{"formula": "La2Pt3InGa4", "sg": "C222", "xc": "HSE", "average DOS within approximately ±0.4 eV of the Fermi level [states/eV per atom]": 0.451}
{"formula": "TaMoS3Te", "sg": "P2/m", "case": "substitutional In impurity at the Mo site (InMo), 1 out of 4", "xc": "r2SCAN+D3(BJ)", "average DOS within approximately ±0.4 eV of the Fermi level [states/eV per atom]": 0.419}